scalar-relativistic PBE0 run on isolated Na⁰–Tc⁰ atom pair, lowest electronic state found, head-on collision, by centre-of-mass energy (remark: not checked against measurements) finished: closest-approach distance at 1000 eV = 0.4905 Å, closest-approach distance at 3000 eV = 0.3219 Å
HSE06-D3(BJ)//r2SCAN+rVV10 run on amorphous HfO₂ surface bearing 6.7 OH groups per nm², reaction OH* + BuCCH → C6H9* + H2O (BuCCH = 1-hexyne), 1.19 nm² cell (remark: r2SCAN+rVV10 missed its lab check on barriers; one patch of a glass that a learned potential made) finished: activation barrier from the adsorbed state = 1.08 eV, ETS relative to the separated reactants = -0.06 eV
B2GP-PLYP-D3(BJ)//ωB97X-D3(BJ) run on gas-phase dissociation InMe2(AsH3) → InMe2 + AsH3 (remark: not checked against measurements) finished: bond dissociation energy at 0 K = 0.23 eV
RPBE ΔSCF on r2SCAN+rVV10 geometries run on bare NiAl(110) surface, C atom (bonded to 3 H and N; one of 3 alike) of intact adsorbed AlH3(NMe3), coverage 1.08 per nm² (remark: not checked against measurements; the hole is probably overscreened in this small cell; a charge-transfer final state, so the main line may lie higher) finished: core-level C 1s binding-energy shift (relative to C bonded to 3 H and N in gaseous AlH3(NMe3), after adding the adsorbate-free surface's work function) = -0.32 eV
transition-state theory on r2SCAN+rVV10 (no better than guessing on published processes) run on clean TiN(100) vs. a-SiO₂ with 4.1 OH/nm², initial uptake of tricarbonyl(trimethylenemethane)ruthenium after the inhibitor pivalic acid (100 Pa; a layer with a one-molecule gap in each cell wherever it stays), precursor at 10 Pa (remark: this method missed its lab check on sticking probabilities; first steps on ideal surfaces, not a film's selectivity; one patch of a glass that a learned potential made; the limits are for a further step that takes 1 s or no time; the reference surface relaxed to a lower form; the slab has a lower form; this approach missed its lab check on selectivity; uptake on SiO2 may be too high; uptake on TiN(100) is rough) finished: lower end of the estimated range of log10 of the TiN(100) versus SiO₂ uptake-rate ratio at 150 °C = -22.3, lower end of the estimated range of log10 of the TiN(100) versus SiO₂ uptake-rate ratio at 250 °C = -20.5, upper limit of log10 of the uptake rate on TiN(100) over that on SiO₂ at 150 °C = -12.6, upper limit of log10 of the uptake rate on TiN(100) over that on SiO₂ at 250 °C = -9.3
LAK ΔSCF on r2SCAN geometries run on amorphous In-Ga-Zn-O (In:Ga:Zn = 4:2:3), defect-free (remark: such values missed their lab check; a learned potential made the glass) finished: change in the mean binding-energy difference O 1s less In 3d (relative to crystalline In2O3, highest of 6 quenched samples) = 0.16 eV, 1σ scatter of the shift in mean BE(O 1s) − mean BE(In 3d) over 6 quenched structures = 0.07 eV, change in the mean binding-energy difference O 1s less Zn 2p (relative to crystalline ZnO, mean over 6 quenched samples) = -0.29 eV, change in the mean binding-energy difference O 1s less Zn 2p (relative to crystalline ZnO, lowest of 6 quenched samples) = -0.39 eV, change in the mean binding-energy difference O 1s less Zn 2p (relative to crystalline ZnO, highest of 6 quenched samples) = -0.19 eV, 1σ scatter of the shift in mean BE(O 1s) − mean BE(Zn 2p) over 6 quenched structures = 0.08 eV
r2SCAN run on amorphous Ga-Zn mixed oxide with a molar Ga-to-Zn ratio of 1:1, Ga atom (with a share of the trapped electrons; neighbours O at 1.89, 2.01 and 2.05 Å; nearest metal Zn at 2.41 Å; 2.92 Å from the defect) at interstitial H (charge -1; as a hydroxyl; nearest metals Ga at 2.4 Å, Zn at 2.4 Å, Ga at 2.7 Å, Ga at 2.8 Å and Ga at 2.8 Å) (remark: such values missed their lab check; a learned potential made the glass; metals trap two of the electrons, and in HSE06 such forms are almost never as stable as charge +1; includes a lasting rearrangement of the glass) finished: ⁷¹Ga C_Q = -38.5 MHz, electric field gradient asymmetry parameter = 0.38
ωB97M-V//ωB97X-D3(BJ) run on gas-phase dissociation CoCl2(OMe2) → CoCl2 + Me2O (remark: not checked against measurements) finished: bond dissociation energy at 0 K = 0.87 eV